First-principles data

We ran r2SCAN with spin–orbit coupling on conduction electrons in trigonal NaNiIO6 (P312) and found that its S (300 K, doping 1e+18 cm⁻³) is -724 uV/K, its S (300 K, doping 1e+19 cm⁻³) is -526 uV/K, its S (300 K, doping 1e+20 cm⁻³) is -330 uV/K and its S (300 K, doping 1e+21 cm⁻³) is -149 uV/K.
We ran r2SCAN with spin–orbit coupling on hole carriers in monoclinic Sr2Pt3O8 (C2/m) (remark: The undoped crystal's own electrons and holes change the coefficient by 10 μV/K or more up to 10¹⁸ per cm³ at 900 K, and the second set's often at heavier doping and lower temperature too. Those values hang on the gap, and on giving electrons and holes the same relaxation time. r2SCAN usually makes a gap too narrow. HSE06 gives these bands a gap of 2.90 eV) and found that its S (300 K, doping 1e+18 cm⁻³) is 686 uV/K, its S (300 K, doping 1e+19 cm⁻³) is 488 uV/K, its S (300 K, doping 1e+20 cm⁻³) is 290 uV/K and its S (300 K, doping 1e+21 cm⁻³) is 103 uV/K.
When hole carriers in orthorhombic Ba2PtO3 (Immm) is calculated with r2SCAN with spin–orbit coupling (remark: The undoped crystal's own electrons and holes change the coefficient by 10 μV/K or more up to 10¹⁸ per cm³ at 300 K, up to 10²⁰ at 600 K and up to 10²⁰ at 900 K, and the second set's often at heavier doping and lower temperature too. Those values, of which some even have their sign reversed, hang on the gap, and on giving electrons and holes the same relaxation time. r2SCAN usually makes a gap too narrow. HSE06 gives these bands a gap of 1.71 eV), the S (300 K, doping 1e+18 cm⁻³) is 620 uV/K, the S (300 K, doping 1e+19 cm⁻³) is 437 uV/K, the S (300 K, doping 1e+20 cm⁻³) is 241 uV/K and the S (300 K, doping 1e+21 cm⁻³) is 78 uV/K.
We ran r2SCAN with spin–orbit coupling on conduction electrons in hexagonal MoN2 (molybdenum dinitride) (P6_3/mmc) (remark: The undoped crystal's own electrons and holes change the coefficient by 10 μV/K or more up to 10¹⁸ per cm³ at 900 K, and the second set's often at heavier doping and lower temperature too. Those values hang on the gap, and on giving electrons and holes the same relaxation time. r2SCAN usually makes a gap too narrow. HSE06 gives these bands a gap of 1.50 eV) and found that its S (300 K, doping 1e+18 cm⁻³) is -615 uV/K, its S (300 K, doping 1e+19 cm⁻³) is -421 uV/K, its S (300 K, doping 1e+20 cm⁻³) is -254 uV/K and its S (300 K, doping 1e+21 cm⁻³) is -134 uV/K.
We ran HSE06 with spin–orbit coupling on electrons in Ga2Ge2O7 (P21/c) and found that its S (300 K, doping 1e+18 cm⁻³) is -348 uV/K, its S (300 K, doping 1e+19 cm⁻³) is -164 uV/K and its S (300 K, doping 1e+20 cm⁻³) is -46 uV/K.
We ran HSE06 with spin–orbit coupling on holes in NH4BPO4F (P213) (remark: The holes are so heavy that they may hop rather than move in bands, which the calculation assumes) and found that its S (300 K, doping 1e+18 cm⁻³) is 816 uV/K, its S (300 K, doping 1e+19 cm⁻³) is 617 uV/K, its S (300 K, doping 1e+20 cm⁻³) is 418 uV/K and its S (300 K, doping 1e+21 cm⁻³) is 215 uV/K.
We ran HSE06 with spin–orbit coupling on conduction electrons in tetragonal AgBiMo2O8 (I-4) and found that its S (300 K, doping 1e+18 cm⁻³) is -602 uV/K, its S (300 K, doping 1e+19 cm⁻³) is -404 uV/K, its S (300 K, doping 1e+20 cm⁻³) is -215 uV/K and its S (300 K, doping 1e+21 cm⁻³) is -73 uV/K.
When hole carriers in monoclinic FeTa2S6 (Cm) is calculated with r2SCAN with spin–orbit coupling (remark: The undoped crystal's own electrons and holes change the coefficient by 10 μV/K or more up to 10¹⁸ per cm³ at 900 K, and the second set's often at heavier doping and lower temperature too. Those values hang on the gap, and on giving electrons and holes the same relaxation time. r2SCAN usually makes a gap too narrow. HSE06 gives these bands a gap of 1.79 eV), the S (300 K, doping 1e+18 cm⁻³) is 650 uV/K, the S (300 K, doping 1e+19 cm⁻³) is 452 uV/K, the S (300 K, doping 1e+20 cm⁻³) is 254 uV/K and the S (300 K, doping 1e+21 cm⁻³) is 75 uV/K.
When conduction electrons in monoclinic C6H4N10S2Zn (C2/c) is calculated with r2SCAN with spin–orbit coupling (remark: The undoped crystal's own electrons and holes change the coefficient by 10 μV/K or more up to 10¹⁸ per cm³ at 900 K, and the second set's often at heavier doping and lower temperature too. Those values hang on the gap, and on giving electrons and holes the same relaxation time. r2SCAN usually makes a gap too narrow. HSE06 gives these bands a gap of 2.39 eV), the S (300 K, doping 1e+18 cm⁻³) is -624 uV/K, the S (300 K, doping 1e+19 cm⁻³) is -426 uV/K, the S (300 K, doping 1e+20 cm⁻³) is -236 uV/K and the S (300 K, doping 1e+21 cm⁻³) is -76 uV/K.
We ran r2SCAN with spin–orbit coupling on electrons in SrIn2P2 (R-3m) (remark: The undoped crystal's own electrons and holes change the coefficient by 10 μV/K or more up to 10¹⁸ per cm³ at 900 K, and the second set's often at heavier doping and lower temperature too. Those values hang on the gap, and on giving electrons and holes the same relaxation time. r2SCAN usually makes a gap too narrow. HSE06 gives these bands a gap of 0.95 eV) and found that its S (300 K, doping 1e+18 cm⁻³) is -216 uV/K, its S (300 K, doping 1e+19 cm⁻³) is -79 uV/K, its S (300 K, doping 1e+20 cm⁻³) is -120 uV/K and its S (300 K, doping 1e+21 cm⁻³) is -60 uV/K.
We ran HSE06 with spin–orbit coupling on electrons in SrCa6O(PO4)4 (R-3m) and found that its S (300 K, doping 1e+18 cm⁻³) is -420 uV/K, its S (300 K, doping 1e+19 cm⁻³) is -228 uV/K and its S (300 K, doping 1e+20 cm⁻³) is -77 uV/K.
When conduction electrons in orthorhombic Sn3O4 (tritin tetraoxide) (Pbam) is calculated with r2SCAN with spin–orbit coupling, the S (300 K, doping 1e+18 cm⁻³) is -585 uV/K, the S (300 K, doping 1e+19 cm⁻³) is -390 uV/K, the S (300 K, doping 1e+20 cm⁻³) is -215 uV/K and the S (300 K, doping 1e+21 cm⁻³) is -61 uV/K.